According to rev-vdW-DF2, the reaction TiCl4* + SiH3* → TiCl3* + SiH3Cl* on Si-terminated C49-TiSi2(021) (axes a < c < b) (remark: DFT didn't follow the whole path) has a Ti-Cl bond length in the transition state (breaking bond) of 3.15 Å, a Cl-Si separation at the saddle point for the nascent bond of 2.24 Å, a ν‡ (magnitude of the imaginary frequency, fixed slab) of 67 cm^-1, a net Bader charge on the adsorbate in the activated complex of -0.52 e and a zero-point energy contribution to the forward activation barrier of -0.03 eV.
At the rev-vdW-DF2 level, the reaction Al(N(CH3)2)2* + TiCpCl3* → Al(N(CH3)2)2Cl* + TiCpCl2* on Al-terminated γ-TiAl(110) (remark: close to its periodic image, so may depend on the cell's size) shows a Ti-Cl bond length in the transition state (breaking bond) of 3.17 Å, an Al-Cl separation at the saddle point for the nascent bond of 4.38 Å, a ν‡ (magnitude of the imaginary frequency, fixed slab) of 58 cm^-1, a net Bader charge on the adsorbate in the activated complex of -2.22 e and a zero-point energy contribution to the forward activation barrier of 0.00 eV.